First-principles data

An In atom (neighbours O at 2.11, 2.16, 2.17, 2.19, 2.22 and 2.25 Å; nearest metal In at 3.17 Å) in amorphous indium zinc oxide with an atomic In:Zn ratio of 2:1 (defect-free, quenched sample 7) was studied in DFT (r2SCAN) (remark: not checked against measurements; a learned potential made the glass), where its In 1s binding energy shift in the initial-state approximation, relative to the In mean in the pristine film equals -0.34 eV.
Within optB86b-vdW on r²SCAN geometries, diffusion of interstitial indium in Ta₅N₆ (P6₃/mcm, hexagonal) (remark: not checked against measurements; a lower path may be missing; may be a little too low, as the path may rely on the cell's periodic images) is found to have a barrier to long-range 3D migration of 6.25 eV, a solution energy at the highest saddle point, relative to bulk In of 11.02 eV and an interstitial migration energy Em along a path that never takes a substitutional site of 14.06 eV.
TS3 for Si–Ge bond cleavage in Si(OH)₃-Ge(GeH₃)₃ (SiGe cluster model) by aqueous OH⁻ (3 further explicit waters, etchant at 1 mol/L, associative path; at this point: H transfer) was studied in ωB97M-V/SMD//B3LYP-D4, where its IAO charge on the central Si atom equals 1.91 e and its q_IAO(leaving Ge) equals -0.28 e.
Within RPBE, Al interfacial diffusion along the coincidence boundary between Rh(111) and 3C-SiC(111) terminated by Si (matched at 4:3 surface cells, rotated by 30°, SiC strained by 0.7% and 0.7%) (remark: the same calculation in r2SCAN missed its lab check; an idealized interface) is found to have a segregation energy from the energetically most favorable site in bulk rhodium (negative if exothermic) of -0.07 eV.
The band of the antisymmetric Si-N stretch of N bonded to Hf and three Si (mixed with the skeletal bend at Si bonded to four N; the higher in wavenumber of 2 such; 4 modes per cell) at the reacting site after the step N-Hf(NH2)(NMe2)2* + NH3 → N-Hf(NH2)2(NMe2)* + HNMe2 (earlier: Hf(NMe2)4 binds at N-H and loses NMe2 as HNMe2, then NH3 replaces the grafted group's NMe2 with NH2, releasing HNMe2) on (0001) face of beta-Si₃N₄ carrying 6.0 NH₂ sites and 6.0 NH sites per nm² (1.5 nm² cell) was studied in DFT-PBEsol (remark: such values missed their lab check in r2SCAN+rVV10; another conformer than in r2SCAN+rVV10; the product may have lower forms), where its ω_harm (intensity-weighted mean) equals 957 cm^-1.
Within r²SCAN+rVV10, interstitial Ni in cristobalite-like GeSe2 (I-42d) is found to have a r_min(Ni–Se), charge state q = +2 of 2.40 Å, a r_min(Ni–Se), charge state q = +1 of 2.37 Å, a r_min(Ni–Se), charge state q = 0 of 2.31 Å and a r_min(Ni–Se), charge state q = -1 of 2.27 Å.
Within ωB97M-V/SMD//B3LYP-D4, F⁻-mediated splitting of Zr(OH)₃-OZr(OH)₃ (ZrO₂ model cluster) at its Zr–O bond under aqueous conditions (2 further explicit waters, etchant at 1 mol/L, a path on which the metal first binds the new group) (remark: this method missed its lab check; includes the metal's uptake of water; the metal may hold too few waters; forms with a further bridge, which can be much lower, were left out) is found to have an electronic energy of the post-reaction complex with respect to the separated reactants of -121.4 kJ/mol.
the cleavage of the Zn–O bond in the Zn(OH)(H₂O)₂–OZn(OH)(H₂O)₂ cluster (a model of In, Ga, Zn or Sn oxide, e.g. IGZO or ITO) by aqueous HF₂⁻ (3 further explicit waters, etchant at 1 mol/L, a path on which the metal first binds the new group) was studied in r²SCAN-D4/SMD//B3LYP-D4 (remark: this method missed its lab check; includes the metal's uptake of water; the metal may hold too few waters; forms with a further bridge, which can be much lower, were left out), where its Gibbs free energy at 25 °C of intermediate Int1 (after the metal binds a new ligand other than water, before bond cleavage) referenced to the infinitely separated reactants equals -46.6 kJ/mol, its Gibbs free energy change ΔG on going from the separated reactants to the second TS (Zn–F bond formation) at 25 °C equals -20.7 kJ/mol, its relative Gibbs energy ΔG of INT2 (bond uncleaved, incoming non-water group bound to the metal, 25 °C, separated reactants as zero) equals -41.7 kJ/mol and its Gibbs energy of the third transition state relative to the separated reactants (Zn-O forms and Zn-O breaks, 25 °C) equals -2.4 kJ/mol.
Within rev-vdW-DF2, an ordered monolayer of the phosphonic acid C8H19O3P (R-PO(OH)2 → RPO3H* + ½ H2, R = octyl) on clean Ta-terminated θ-TaN(0001) (3.36 molecules per nm², 1 per cell) (remark: not checked against measurements; the uncoated surface has a lower, rebuilt form; a packing that reacted further is lower, so the layer may not last) is found to have a ΔE_rxn per molecule (vs uncoated surface + gas, negative if favourable) of -3.48 eV and a reaction energy per unit area relative to the uncoated surface and gas-phase molecules (negative = favorable) of -11.7 eV/nm².
Ni3Si (Pm-3m) (L12 structure, in tension along [111], other stresses relaxed) was studied in DFT (r2SCAN), where its initial modulus of elasticity equals 376 GPa.
Within DD-r²SCAN, Co on C's site in C (Fd-3m) (net spin 1 μB at charge 0 and 2 μB at charge -1) (remark: such values missed their lab check) is found to have a lattice relaxation energy in charge state 0, starting from the relaxed structure of charge state -1 of 0.23 eV, a Huang–Rhys factor for lattice relaxation after the charge-state change -1 → 0, evaluated in charge state 0 of 4.4, an effective phonon frequency ħΩ for charge state 0 in the 0/-1 configuration coordinate diagram of 53 meV, a lattice relaxation energy in charge state -1, starting from the relaxed structure of charge state 0 of 0.24 eV, a Huang–Rhys factor for lattice relaxation after the charge-state change 0 → -1, evaluated in charge state -1 of 4.5 and an effective phonon frequency ħΩ for charge state -1 in the 0/-1 configuration coordinate diagram of 54 meV.
AlMe2(OiPr) adsorbed on bare TiN(111), ending in Ti (coverage 1.08 per nm², intact) was studied in r²SCAN+rVV10 (remark: the program warned about an electronic state; the slab's magnetism is unchecked; the slab's magnetism is probably much exaggerated; at best metastable, as a reacted form is lower in r2SCAN+rVV10), where its closest bonding distance of adsorbate Al to surface Ti equals 2.65 Å, its closest bonding distance of adsorbate C to surface Ti equals 2.38 Å, its closest bonding distance of adsorbate H to surface Ti equals 2.03 Å, its largest change in Al-C bond length on adsorption equals 0.178 Å and its largest change in C-H bond length on adsorption equals 0.128 Å.
Within r²SCAN on HSE06 geometries, the point defect S_O in ordered Hf₀.₅Zr₀.₅O₂ (Pc, monoclinic) (polar orthorhombic phase, Hf and Zr in alternate (001) planes, charge +3, spin 1/2, on the O site with 2 Hf and 1 Zr at a mean 2.11 Å, about C1 symmetry, nucleus: O with 2 Hf at 2.01 to 2.14 Å and 2 Zr at 2.23 to 2.33 Å, 4.15 Å from the atom with the most spin) (remark: this charge is never the stable one; in a test radical the isotropic part was over 25% off the all-electron value) is found to have an isotropic hyperfine parameter a for ¹⁷O of -5.42 MHz and an anisotropic ¹⁷O hyperfine coupling constant b (A∥ = a + 2b) of -3.37 MHz.
Within DFT (r2SCAN), hcp-Ru STGB (101̄2)[12̄10] with Ge solute (substituting for Ru 3.4 Å from the boundary plane, one solute atom per 0.69 nm²) (remark: this method missed its lab check) is found to have a dopant or impurity segregation energy, bulk Ru substitutional site as zero (negative if trapped) of -0.08 eV.
the aqueous equilibrium [Ba(C6H5O7)(H2O)5]⁻ + 2 H2O ⇌ [Ba(C6H5O7)(OH)(H2O)6]²⁻ + H⁺ (ligand, in any protonation state: citrate) was studied in r²SCAN-D4/SMD//B3LYP-D4 with no outer waters and a literature proton hydration energy (remark: the same calculation in ωB97M-V/SMD missed its lab check; the method's mean absolute error on like measurements is 4.0 log units), where its pKa value at 25 °C equals 18.4.
Within r²SCAN+rVV10//rev-vdW-DF2, the reaction Mo(C6H6)2* → Mo(cyclo[CCHCHCHCHCH])(C6H6)* + H* on Si-terminated tetragonal MoSi2(112) precovered with 4.8 H per nm² (1.65 nm² cell) (remark: the same calculation in rev-vdW-DF2 missed its lab check on clean surfaces' barriers; the surface itself rearranges; any barrier to entering the layer is left out) is found to have an Ea,app (from the gas-phase reactant) of 0.12 eV.
atomic oxygen adsorbed on the Si–Ti-terminated (210) surface of TiSi (axes b < c < a, the most weakly bound atom of an adsorbed layer of 5.1 O atoms/nm² (5 per cell), with the others left on the surface, most stable site) was studied in rev-vdW-DF2, where its vibrational wavenumber of O in the frozen host (lowest of its three modes) equals 367 cm^-1, its ν_mid(O) (middle of 3 modes, fixed host) equals 444 cm^-1 and its frozen-host frequency of the hardest of the three vibrational modes of the oxygen atom equals 581 cm^-1.
Within rev-vdW-DF2, the reaction Cu(P(CH3)3)(acac)* → Cu(CH3C(O)CHC(CH2)O)(P(CH3)3)* + H* on Al-terminated θ-CuAl2(001) precovered with 5.5 CH3 per nm² (1.83 nm² cell, acac: acetylacetonate) (remark: this method missed its lab check on clean surfaces' barriers; the surface itself rearranges; the layer rearranges into a higher form than its reference, and a lower one may exist; it may split as it lands) is found to have a barrier height from the adsorbed reactant to the transition state of 1.51 eV.
Si₃H₈* + I* → SiH₃SiH₂SiH₂* + HI* on ScSi(010) (axes c < a < b) with mixed Sc/Si termination was studied in harmonic transition-state theory on rev-vdW-DF2 (remark: this method missed its lab check on barriers; the path's real top is probably higher; only an estimate, as no saddle converged), where its log10 of the forward rate constant in site⁻¹ s⁻¹ at 200 °C and unit coverages equals -13.4, its log10 of the forward rate constant in site⁻¹ s⁻¹ at 300 °C and unit coverages equals -8.6 and its log10 of the forward rate constant in site⁻¹ s⁻¹ at 400 °C and unit coverages equals -5.3.
Within collision-limit rate theory on PBE0-D3(BJ)//ωB97X-D3(BJ), the protonolysis reaction IrCl(CO)₃ + CH₃CH(CH₃)OH → Ir(CH₃CH(CH₃)O)(CO)₃ + HCl in the gas phase (remark: the same calculation in ωB97M-V missed its lab check on rates; no saddle was found, and the real rate may be far lower) is found to have an upper bound on log10(k∞/cm³ molecule⁻¹ s⁻¹) at 100 °C of -23.4, an upper bound on log10(k∞/cm³ molecule⁻¹ s⁻¹) at 200 °C of -20.8, an upper bound on log10(k∞/cm³ molecule⁻¹ s⁻¹) at 300 °C of -19.1 and an upper bound on log10(k∞/cm³ molecule⁻¹ s⁻¹) at 400 °C of -17.8.
Within ωB97X-D3(BJ), the transition state of the gas-phase protolysis BCl3 + CH3SH → BCl2SCH3 + HCl (singlet path) is found to have a distance between the B and Cl atoms of the bond being broken of 2.24 Å, a Mayer bond index of the breaking B···Cl bond of 0.59, a distance between the H and S atoms of the bond being broken of 1.65 Å, a Mayer bond index of the breaking H···S bond of 0.43, a B···S separation in the nascent bond of 1.91 Å and a BO_Mayer(B–S) of the forming bond of 0.98.
CH₃CH(CH₃)NCHCHNC(CH₃)CH₃* → CH₃C(CH₃)NCHCH* + CH₃CH(CH₃)N* on Al-terminated Ni₂Al₃(101̄1) was studied in harmonic transition-state theory on r²SCAN+rVV10//rev-vdW-DF2 (remark: the same calculation in rev-vdW-DF2 missed its lab check on barriers), where its base-10 logarithm of the forward reaction rate constant in s⁻¹ at 200 °C equals 0.8, its base-10 logarithm of the forward reaction rate constant in s⁻¹ at 300 °C equals 3.0, its base-10 logarithm of the forward reaction rate constant in s⁻¹ at 400 °C equals 4.5 and its log10 of the site-normalized backward rate constant in s⁻¹ at unit coverages, 300 °C equals -3.3.
C_O-Ca_Al in corundum (aluminum oxide) (charge -1, spin 1, about C1 symmetry, nucleus: Al with 5 O at 1.86 to 2.01 Å and 1 C at 1.94 Å, 1.94 Å from the atom with the most spin) was studied in DD-PBE0 on HSE06 geometries, where its ²⁷Al quadrupolar coupling constant equals -9.73 MHz and its site spin magnetisation (Voronoi-cell integration) equals 0.053 electrons.
gaseous tBu-amd (name: the neutral radical of the N,N'-di-tert-butylacetamidinato ligand) was studied in G0W0@ωB97X-D3(BJ)//ωB97X-D3(BJ) (remark: not checked against measurements), where its IE of occupied level 1, numbered from the top with degenerate levels merged equals 9.0 eV, its IE of occupied level 2, numbered from the top with degenerate levels merged equals 9.3 eV, its IE of occupied level 3, numbered from the top with degenerate levels merged equals 9.7 eV, its IE of occupied level 4, numbered from the top with degenerate levels merged equals 10.5 eV, its IE of occupied level 5, numbered from the top with degenerate levels merged equals 11.2 eV and its IE of occupied level 6, numbered from the top with degenerate levels merged equals 11.7 eV.